crystal	space group	functional	computed direct gap Eg^dir [eV]	computed band-gap energy (incl. SOC) [eV]
CrHfSnO6	P-31c, No. 163	HSE06	2.17	2.00